Relaxed structures from a DFT study of interstitial Na at the Si core of the 30° Shockley partial in SiC (F-43m)

They can include metastable forms and reference structures, such as a clean host or a free molecule. Learned potentials proposed many of the starting structures, and made any amorphous part.

The defect in the dipole's cell (C288NaSi288, net moment 0.9 μB), relaxed in r2SCAN:
577
Lattice="16.4965 -15.1155 0.7512 15.6266 15.1155 -0.6638 0 0 12.3218" pbc="T T T"
C 9.61 7.226 -0.274
Si 20.337 5.349 -0.172
C 20.321 7.227 -0.174
Si 11.407 7.845 -0.189
Si 22.09 7.863 -0.227
C 11.429 9.744 -0.164
Si 13.271 2.823 -0.095
C 13.223 4.709 -0.146
C 18.571 4.714 -0.131
Si 15.002 5.336 -0.126
C 14.987 7.223 -0.134
Si 16.766 7.85 -0.13
C 16.773 9.737 -0.102
Si 13.225 10.366 -0.103
Si 18.55 10.362 -0.121
C 18.571 12.247 -0.068
Si 11.667 0.299 0.04
C 13.275 12.261 -0.028
Si 15.077 12.897 -0.012
C 9.974 -0.364 0.116
Si 9.989 -2.251 0.231
Si 20.616 -2.192 0.173
C 22.518 -5.338 0.311
C 24.326 -2.788 0.336
Si 8.253 -4.813 0.369
Si 24.314 -4.699 0.386
C 8.274 -2.994 0.363
C 6.463 -5.39 0.455
Si 4.708 -2.233 0.551
Si 26.239 -2.257 0.732
C 4.737 -0.337 0.661
Si 3.052 0.32 0.748
C 31.689 -0.322 0.85
Si 29.941 0.32 0.91
C 3.239 2.211 0.918
C 26.37 -0.284 1.046
Si 5.062 2.82 0.978
Si 26.534 2.907 1.15
C 5.1 4.713 1.06
C 26.549 4.773 1.175
Si 6.907 5.316 1.19
Si 8.712 7.863 1.242
C 7.369 -0.501 1.262
C 8.785 2.145 1.318
C 24.761 2.363 1.267
C 10.526 4.699 1.327
Si 22.992 5.393 1.285
C 22.983 7.258 1.295
Si 10.567 2.807 1.383
Si 21.267 2.85 1.393
C 15.902 4.71 1.421
C 21.235 4.731 1.359
Si 12.315 5.329 1.379
Si 17.675 5.339 1.41
C 12.306 7.222 1.365
C 17.657 7.224 1.405
Si 14.095 7.847 1.405
Si 19.431 7.851 1.377
C 14.109 9.74 1.436
C 19.431 9.732 1.4
C 23.133 -0.29 1.468
Si 19.594 0.321 1.54
C 14.179 2.195 1.467
C 19.515 2.205 1.454
Si 15.949 2.824 1.466
Si 15.896 10.367 1.45
C 15.939 12.259 1.515
Si 17.726 12.895 1.501
C 12.523 -0.325 1.618
C 17.843 -0.318 1.574
Si 9.003 0.269 1.572
Si 14.278 0.309 1.579
C 14.403 -12.901 1.7
Si 16.19 -12.27 1.678
C 16.233 -10.381 1.735
Si 18.021 -9.753 1.746
Si 16.22 -4.718 1.739
C 16.171 -2.834 1.686
Si 12.61 -2.209 1.707
Si 17.938 -2.204 1.68
Si 24.76 0.59 1.746
Si 12.695 -9.73 1.785
C 12.692 -7.853 1.801
C 18.034 -7.863 1.767
Si 14.468 -7.228 1.769
Si 19.823 -7.239 1.801
C 14.446 -5.346 1.755
C 19.813 -5.346 1.779
Si 10.889 -4.732 1.819
Si 21.6 -4.715 1.824
C 10.855 -2.852 1.783
C 21.561 -2.818 1.751
Si 7.36 -2.302 1.844
Si 23.34 -2.169 1.789
C 23.418 -7.887 1.918
Si 9.136 -7.243 1.899
C 9.124 -5.377 1.912
C 25.227 -5.337 1.966
Si 5.576 -4.761 2.01
C 5.59 -2.891 2.04
Si 27.04 -4.76 2.131
Si 5.8 0.274 2.117
C 27.107 -2.866 2.244
Si 28.916 -2.221 2.286
C 2.194 -0.326 2.282
Si 0.451 0.316 2.334
C 29.058 -0.326 2.439
C 5.99 2.153 2.508
Si 27.34 0.331 2.554
C 27.387 2.231 2.662
Si 25.663 5.395 2.737
Si 7.818 2.744 2.782
Si 23.885 2.969 2.835
C 7.814 4.662 2.765
C 23.876 4.813 2.818
Si 9.608 5.316 2.84
C 9.611 7.223 2.808
C 22.166 2.23 2.931
C 13.219 4.705 2.935
C 18.572 4.717 2.948
Si 20.338 5.353 2.907
C 14.988 7.223 2.947
C 20.323 7.233 2.905
Si 11.408 7.842 2.897
Si 22.092 7.873 2.851
C 11.431 9.736 2.926
Si 22.226 0.339 3.024
C 11.482 2.183 2.965
C 16.853 2.199 3.015
Si 13.264 2.817 2.987
Si 18.612 2.834 2.989
Si 15 5.334 2.955
Si 16.768 7.851 2.951
C 16.779 9.74 2.978
Si 13.225 10.363 2.983
Si 18.56 10.368 2.959
C 18.603 12.259 3.012
C 15.189 -0.321 3.122
C 20.492 -0.307 3.101
Si 11.584 0.302 3.132
Si 16.939 0.313 3.1
C 13.276 12.257 3.063
Si 15.071 12.895 3.075
C 17.062 -12.904 3.207
Si 18.86 -12.274 3.217
C 13.51 -2.84 3.246
C 18.855 -2.831 3.242
Si 15.269 -2.204 3.214
C 9.79 -0.343 3.216
Si 13.539 -12.258 3.263
C 13.571 -10.372 3.309
C 18.908 -10.383 3.287
Si 20.705 -9.762 3.341
Si 15.352 -9.745 3.286
C 15.357 -7.859 3.305
Si 17.138 -7.232 3.304
C 11.786 -5.356 3.344
C 17.122 -5.346 3.288
Si 13.553 -4.72 3.296
Si 18.901 -4.718 3.302
Si 9.945 -2.218 3.316
Si 20.626 -2.192 3.254
C 10.033 -7.861 3.413
C 20.724 -7.865 3.355
Si 11.804 -7.23 3.354
Si 22.518 -7.24 3.43
C 22.525 -5.328 3.393
C 24.341 -2.749 3.408
C 6.455 -5.371 3.535
Si 8.218 -4.732 3.455
Si 24.321 -4.683 3.466
C 8.179 -2.816 3.455
Si 4.77 -2.241 3.627
C 4.949 -0.349 3.718
Si 26.187 -2.189 3.757
Si 3.152 0.304 3.812
C 31.67 -0.324 3.941
Si 29.931 0.319 4.004
Si 24.779 0.539 4.035
C 3.263 2.198 3.992
C 26.43 -0.316 4.078
Si 5.077 2.81 4.051
C 5.106 4.708 4.133
Si 26.543 2.914 4.234
C 26.552 4.778 4.256
Si 6.91 5.316 4.266
Si 8.712 7.866 4.32
C 8.751 2.126 4.417
C 24.782 2.361 4.354
C 10.519 4.689 4.41
C 21.231 4.735 4.438
Si 22.986 5.404 4.372
C 12.306 7.216 4.447
C 22.98 7.266 4.375
C 14.18 2.194 4.545
C 19.508 2.208 4.532
Si 10.553 2.792 4.471
Si 15.949 2.824 4.544
Si 21.259 2.853 4.473
C 15.902 4.71 4.501
Si 12.313 5.323 4.461
Si 17.675 5.339 4.489
C 17.657 7.223 4.485
Si 14.095 7.844 4.486
Si 19.43 7.851 4.458
C 14.111 9.736 4.517
C 19.429 9.729 4.484
Si 15.898 10.366 4.53
C 23.189 -0.273 4.588
Si 14.28 0.308 4.639
Si 19.582 0.322 4.622
C 15.942 12.257 4.592
Si 17.729 12.895 4.574
C 12.53 -0.328 4.665
C 17.834 -0.317 4.655
C 14.402 -12.901 4.783
Si 16.188 -12.267 4.76
C 16.232 -10.379 4.817
Si 18.02 -9.749 4.827
C 18.034 -7.86 4.848
C 14.447 -5.345 4.838
Si 16.221 -4.718 4.82
C 10.855 -2.857 4.838
C 16.17 -2.834 4.768
C 21.574 -2.809 4.833
Si 12.609 -2.212 4.773
Si 17.937 -2.202 4.759
Si 8.931 0.261 4.824
Si 12.698 -9.728 4.867
C 12.694 -7.851 4.884
Si 14.469 -7.227 4.851
Si 19.824 -7.235 4.882
C 19.817 -5.341 4.859
Si 10.89 -4.735 4.886
Si 21.605 -4.706 4.904
Si 23.361 -2.146 4.866
C 23.419 -7.887 4.996
Si 9.135 -7.243 4.96
C 9.125 -5.379 4.957
C 25.223 -5.333 5.044
Si 5.573 -4.766 5.103
Si 7.338 -2.295 5.106
Si 27.029 -4.738 5.204
C 5.578 -2.9 5.153
C 27.07 -2.841 5.296
C 2.208 -0.324 5.328
Si 28.888 -2.214 5.363
Si 0.46 0.316 5.393
Si 5.723 0.291 5.371
C 29.02 -0.318 5.53
Si 27.274 0.338 5.62
C 5.957 2.177 5.607
C 7.341 -0.489 5.685
C 27.384 2.232 5.74
C 7.809 4.671 5.847
Si 25.654 5.398 5.815
Si 7.799 2.759 5.872
Si 23.883 2.933 5.889
C 23.875 4.796 5.889
Si 9.606 5.318 5.921
C 9.611 7.225 5.886
Si 22.089 7.867 5.933
C 11.499 2.184 6.043
C 22.154 2.234 6.003
C 13.223 4.708 6.016
C 18.569 4.716 6.029
Si 15.002 5.335 6.035
Si 20.334 5.352 5.987
C 14.989 7.222 6.028
C 20.32 7.229 5.986
Si 11.406 7.847 5.973
Si 16.767 7.849 6.032
C 11.428 9.745 5.998
Si 18.551 10.362 6.04
Si 22.233 0.35 6.08
C 16.848 2.198 6.096
Si 13.271 2.823 6.066
Si 18.608 2.833 6.068
C 16.774 9.736 6.06
Si 13.224 10.366 6.059
C 18.573 12.247 6.095
C 13.272 12.259 6.135
C 15.169 -0.32 6.204
C 20.489 -0.302 6.164
Si 11.667 0.299 6.201
Si 16.926 0.312 6.179
Si 15.074 12.896 6.15
C 17.067 -12.904 6.283
Si 13.535 -12.262 6.344
Si 18.865 -12.275 6.293
C 13.498 -2.836 6.326
C 18.853 -2.831 6.319
Si 15.26 -2.204 6.293
Si 20.622 -2.186 6.324
C 9.974 -0.364 6.277
C 13.57 -10.375 6.39
C 18.909 -10.385 6.362
Si 20.706 -9.767 6.417
Si 15.35 -9.746 6.367
C 15.357 -7.861 6.386
C 20.723 -7.87 6.434
Si 11.799 -7.226 6.434
Si 17.138 -7.233 6.384
C 11.776 -5.349 6.425
C 17.122 -5.347 6.368
Si 13.547 -4.718 6.376
Si 18.901 -4.718 6.381
Si 9.989 -2.251 6.392
C 10.023 -7.847 6.494
Si 22.517 -7.244 6.509
C 22.521 -5.334 6.474
Si 8.253 -4.812 6.53
Si 24.314 -4.687 6.544
C 8.274 -2.993 6.525
C 24.324 -2.762 6.483
C 6.462 -5.387 6.616
Si 4.709 -2.233 6.713
Si 26.15 -2.18 6.817
C 4.738 -0.337 6.824
Si 3.053 0.319 6.911
C 31.687 -0.322 7.014
C 26.311 -0.288 7.116
Si 29.935 0.318 7.07
C 3.239 2.21 7.08
Si 5.062 2.82 7.139
C 5.1 4.712 7.221
Si 26.525 2.903 7.297
C 26.545 4.77 7.332
Si 6.907 5.316 7.35
C 7.37 -0.501 7.424
C 24.748 2.366 7.399
Si 22.986 5.402 7.444
Si 8.711 7.863 7.399
C 8.786 2.145 7.479
Si 10.567 2.807 7.544
Si 21.256 2.855 7.544
C 10.526 4.7 7.487
C 21.23 4.736 7.517
Si 12.315 5.329 7.54
C 12.306 7.223 7.526
C 22.98 7.264 7.456
Si 19.431 7.852 7.539
C 23.076 -0.306 7.614
C 14.178 2.194 7.629
C 19.506 2.207 7.611
Si 15.948 2.824 7.627
C 15.902 4.71 7.583
Si 17.675 5.339 7.571
C 17.658 7.223 7.566
Si 14.095 7.847 7.566
C 14.109 9.74 7.597
C 19.432 9.732 7.562
Si 15.896 10.367 7.611
C 17.83 -0.319 7.73
Si 9.003 0.269 7.733
Si 14.278 0.308 7.739
Si 19.576 0.322 7.688
Si 24.719 0.539 7.664
C 15.938 12.258 7.676
Si 17.725 12.894 7.662
Si 16.19 -12.271 7.839
C 16.166 -2.836 7.844
Si 17.93 -2.204 7.833
C 12.523 -0.326 7.779
C 14.404 -12.903 7.862
C 16.232 -10.382 7.897
Si 18.021 -9.755 7.907
Si 12.692 -9.732 7.944
C 18.032 -7.865 7.928
Si 14.466 -7.229 7.929
C 14.445 -5.348 7.915
C 19.81 -5.348 7.939
Si 16.218 -4.72 7.898
C 10.855 -2.852 7.944
C 21.549 -2.823 7.911
Si 12.61 -2.209 7.867
Si 23.322 -2.16 7.916
C 12.691 -7.855 7.961
Si 19.821 -7.241 7.961
Si 10.889 -4.732 7.98
Si 21.595 -4.717 7.983
Si 7.361 -2.302 8.005
C 23.417 -7.889 8.078
Si 9.135 -7.241 8.06
C 9.124 -5.376 8.073
C 25.223 -5.338 8.12
Si 5.577 -4.761 8.172
C 5.591 -2.891 8.202
Si 27.028 -4.736 8.275
Si 5.801 0.274 8.279
C 27.065 -2.835 8.357
Si 28.888 -2.219 8.432
C 2.193 -0.326 8.444
Si 0.448 0.316 8.495
C 29.023 -0.322 8.588
Si 27.291 0.325 8.675
C 5.99 2.153 8.67
C 27.373 2.225 8.811
Si 7.819 2.744 8.943
C 7.814 4.662 8.926
Si 25.66 5.393 8.894
Si 23.874 2.971 8.965
C 23.872 4.812 8.97
Si 9.608 5.316 9
C 9.61 7.225 8.967
Si 22.092 7.872 9.014
Si 22.173 0.342 9.144
C 11.482 2.183 9.126
C 22.152 2.233 9.079
Si 13.264 2.817 9.148
Si 18.611 2.833 9.149
C 13.22 4.705 9.096
C 18.572 4.717 9.11
Si 15.001 5.334 9.116
Si 20.337 5.354 9.068
C 14.988 7.223 9.108
C 20.323 7.233 9.067
Si 11.405 7.848 9.052
Si 16.769 7.85 9.112
C 11.424 9.749 9.076
C 16.779 9.74 9.139
Si 13.22 10.367 9.138
Si 18.56 10.367 9.12
C 20.456 -0.312 9.249
C 16.852 2.198 9.177
C 13.265 12.263 9.213
C 18.603 12.259 9.172
Si 15.064 12.897 9.229
C 15.187 -0.322 9.284
Si 11.585 0.302 9.294
Si 16.936 0.312 9.261
C 17.061 -12.905 9.369
Si 13.53 -12.263 9.419
Si 18.859 -12.275 9.379
C 18.906 -10.385 9.448
Si 15.348 -9.748 9.446
C 17.116 -5.35 9.448
C 13.509 -2.841 9.407
C 18.836 -2.838 9.397
Si 15.267 -2.206 9.374
Si 20.594 -2.196 9.394
C 9.791 -0.343 9.378
C 13.566 -10.376 9.469
Si 20.703 -9.766 9.501
C 15.353 -7.863 9.466
C 20.721 -7.869 9.516
Si 11.803 -7.232 9.514
Si 17.134 -7.236 9.464
C 11.785 -5.357 9.505
Si 13.552 -4.722 9.456
Si 18.893 -4.724 9.46
C 24.321 -2.768 9.544
Si 9.945 -2.218 9.477
C 10.031 -7.863 9.573
Si 22.515 -7.247 9.589
C 22.518 -5.337 9.552
Si 8.218 -4.732 9.617
Si 24.315 -4.699 9.618
C 8.18 -2.816 9.617
C 6.455 -5.371 9.698
Si 4.771 -2.242 9.788
Si 26.174 -2.197 9.89
C 4.949 -0.349 9.879
Si 3.151 0.304 9.972
Si 24.739 0.589 9.952
C 31.657 -0.323 10.096
C 26.374 -0.302 10.225
Si 29.914 0.321 10.153
C 3.263 2.198 10.153
Si 5.076 2.809 10.212
C 5.106 4.707 10.294
Si 26.535 2.908 10.382
C 26.549 4.772 10.414
Si 6.909 5.314 10.427
C 24.769 2.352 10.483
Si 22.989 5.395 10.534
C 22.982 7.259 10.538
Si 8.711 7.863 10.48
C 8.751 2.126 10.578
Si 10.553 2.793 10.632
Si 21.259 2.853 10.63
C 10.518 4.691 10.57
C 21.232 4.732 10.6
Si 12.312 5.325 10.62
C 12.304 7.22 10.605
C 17.657 7.222 10.647
Si 14.094 7.846 10.645
Si 19.43 7.85 10.62
C 19.429 9.729 10.646
C 23.132 -0.273 10.659
C 14.181 2.194 10.707
C 19.509 2.205 10.695
Si 15.95 2.824 10.706
C 15.903 4.71 10.663
Si 17.676 5.338 10.652
C 14.108 9.739 10.674
Si 15.896 10.367 10.689
C 15.939 12.259 10.749
Si 17.727 12.896 10.733
C 12.531 -0.329 10.827
C 17.831 -0.319 10.82
Si 14.282 0.308 10.802
Si 19.576 0.32 10.783
C 14.393 -12.901 10.941
Si 16.183 -12.269 10.919
C 16.167 -2.836 10.93
Si 12.61 -2.213 10.935
Si 17.932 -2.205 10.921
Si 23.257 -2.215 10.935
C 16.228 -10.381 10.977
Si 18.017 -9.753 10.987
Si 12.695 -9.731 11.026
C 12.691 -7.854 11.044
C 18.029 -7.865 11.008
Si 14.466 -7.229 11.011
Si 19.818 -7.244 11.042
C 19.804 -5.353 11.02
C 14.445 -5.347 10.999
Si 10.89 -4.736 11.047
Si 16.218 -4.72 10.982
C 10.856 -2.858 10.999
C 21.517 -2.837 10.979
Si 8.931 0.261 10.985
Si 9.135 -7.246 11.122
C 9.125 -5.382 11.119
Si 21.588 -4.733 11.063
C 23.417 -7.889 11.157
C 25.221 -5.336 11.202
Si 5.573 -4.767 11.265
C 5.578 -2.9 11.314
Si 7.338 -2.295 11.267
Si 27.028 -4.742 11.36
C 27.071 -2.837 11.455
Si 28.893 -2.213 11.518
C 2.204 -0.323 11.487
Si 0.455 0.316 11.549
Si 5.723 0.291 11.532
C 29.014 -0.317 11.686
C 7.341 -0.489 11.845
Si 27.284 0.356 11.792
C 5.957 2.177 11.768
C 27.376 2.24 11.9
Na 24.769 -0.632 11.999
Si 7.799 2.758 12.034
C 7.808 4.671 12.008
Si 25.657 5.392 11.976
Si 23.892 2.907 12.054
C 23.882 4.776 12.051
Si 9.606 5.318 12.082
Si 22.224 0.36 12.233
C 11.499 2.184 12.204
C 22.158 2.232 12.164
Si 18.612 2.831 12.232
C 20.497 -0.309 12.328
Si 16.93 0.312 12.345
C 16.852 2.197 12.259
C 17.064 -12.904 12.442
C 15.172 -0.32 12.367
Si 13.533 -12.258 12.504
Si 18.863 -12.275 12.453
C 18.908 -10.386 12.522
Si 15.349 -9.746 12.528
C 15.356 -7.861 12.547
Si 17.136 -7.234 12.546
C 17.12 -5.348 12.529
Si 13.547 -4.719 12.538
Si 18.898 -4.721 12.544
C 13.499 -2.837 12.488
C 18.851 -2.833 12.483
Si 15.262 -2.204 12.456
C 13.569 -10.373 12.551
Si 20.705 -9.769 12.578
C 20.722 -7.872 12.595
Si 11.799 -7.228 12.595
C 11.776 -5.35 12.587
C 10.023 -7.852 12.655
Si 22.515 -7.248 12.67
